First-principles data

[PBEsol] w-BN, (0001) in-plane biaxial strain of -3%: calculated bandgap = 4.67 eV; vs experiment: unstrained BN (h-BN, P63/mmc): band gap = 6.1 eV
[PBE+D3(BJ)] Mo4S3Se5 (P3m1), +1.6% biaxial strain in the (0001) plane, other dimensions held: strain energy per atom = 7.037 meV atom⁻¹, average in-plane stress (tensile positive) = 3.767 GPa